First-principles data

* cubic Mn2CoAl (F-43m, cubic), point defect Hf_Mn (next to 4 Co and 4 Mn), sublattice concentration 1/16: DFT-PBEsol (remark: doubtful) net spin moment of the cell 13.09 μB, largest spin moment on one atom 2.490 μB
* tetragonal Li2TlAlSe4 (I-4, tetragonal), point defect Vac_Li^0 (site 2 of 2), 32 atoms per supercell: DFT (r2SCAN) net spin moment of the cell 1 μB, largest spin moment on one atom 0.142 μB
* cubic MnHfF6 (Fm-3m, cubic), point defect Vac_Mn^0, 32 atoms per supercell: DFT-PBEsol net spin moment of the cell 13 μB, largest spin moment on one atom 3.757 μB
* trigonal Cs3As2Cl9 (P-3m1, trigonal), point defect Ba_Cs (site 2 of 2), sublattice concentration 1/6: DFT (LDA) net spin moment of the cell 1 μB, largest spin moment on one atom 0.633 μB